DFT results

r2SCAN+rVV10 gives a BaMnCoP₂(100) slab in I4̄m2 (5.7 Å slab) (remark: doubtful) an E_vac − EF of 3.46 eV.
HSE06 predicts that a V₃W₃Ge₂(101̄0) slab in R32 (5.9 Å slab) has an E_vac − EF of 4.22 eV.
PBEsol gives a UAu₂(101̄0) slab in P6/mmm (4.1 Å slab) (remark: not the ground state) an E_vac − EF of 4.87 eV.
BEEF-vdW predicts that an Y₆BiSe₅(010) slab in C2/m (6.1 Å slab) has an E_vac − EF of 3.15 eV.
PBEsol gives a (001) film of Zr2C (about 9 Å thick, with V for the outermost Zr) an E_vac − EF of 4.03 eV.
LDA predicts that an ultrathin sheet of HfTe in P4/nmm (1 monolayer) has an E_vac − EF of 3.54 eV.
PBEsol predicts that a thin film exposing the (112̄0) face of Mg₂InN (roughly 8 angstroms thick, using the ordered phase's crystallographic axes, outermost indium atoms replaced by thallium) has an E_vac − EF of 3.72 eV.
r2SCAN gives a thin film exposing the (001) face of LaPtGa₂ (roughly 9 angstroms thick, using the ordered phase's crystallographic axes, outermost gallium atoms replaced by indium) an E_vac − EF of 4.19 eV.
r2SCAN gives a MoRh₃Zn₂(110) slab in P4/mmm (6.0 Å slab) an E_vac − EF of 4.74 eV.
r2SCAN gives a TiPt₂Al₄(112̄0) slab in R3̄m (10.7 Å slab) (remark: doubtful) an E_vac − EF of 4.57 eV.
HSE06 predicts that an YGa₃Al₂(101̄0) slab in P3̄m1 (3.9 Å slab) has an E_vac − EF of 4.32 eV.
PBEsol predicts that a TiNi₄Al₅(101) slab in P4/mmm (11.2 Å slab) has an E_vac − EF of 4.44 eV.
HSE06 predicts that an Y₃AuAl₃Si₂(101̄0) slab in P6̄2m (6.0 Å slab) (remark: doubtful) has an E_vac − EF of 2.94 eV.
PBEsol predicts that a VIr₈(110) slab in I4/mmm (11.4 Å slab) has an E_vac − EF of 5.41 eV.
BEEF-vdW gives an Au₈Ga₃Sn₂(100) slab in C2/m (6.7 Å slab) an E_vac − EF of 4.66 eV.
r2SCAN-L predicts that an ultrathin sheet of CoTeS (remark: doubtful) has an E_vac − EF of 4.42 eV.
r2SCAN gives a WCoPt₂(100) slab in I4/mmm (3.8 Å slab) an E_vac − EF of 5.12 eV.
HSE06 gives a thin film exposing the (100) face of Fe₅Rh (≈13 Å thick, Fe → Os substitution at the outermost Fe sites) (remark: doubtful) an E_vac − EF of 5.16 eV.
r2SCAN predicts that the (100) surface of SrAuZnSi2 in I-4m2 (6.4 Å film) has an E_vac − EF of 3.79 eV.
r2SCAN+D3(BJ)-ATM predicts that a CsCl-type ScZn(110) slab (7.0 Å slab) has an E_vac − EF of 4.01 eV.
SCAN+rVV10 predicts that a (110) film of CrIr4 (about 8 Å thick ({210} on the underlying cubic axes)) (remark: doubtful) has an E_vac − EF of 5.21 eV.
optPBE-vdW predicts that the (10-10) surface of La2RuIr3 in P63/mmc (14.1 Å film) has an E_vac − EF of 3.03 eV.
vdW-DF-cx predicts that a CrIr₂Zn(110) slab in P4/mmm (5.8 Å slab) (remark: doubtful) has an E_vac − EF of 4.76 eV.
BLYP predicts that a thin film exposing the (101) face of CaY₄Pt₅ (parent-cubic {510} orientation, with a thickness of about 10 Å) has an E_vac − EF of 2.81 eV.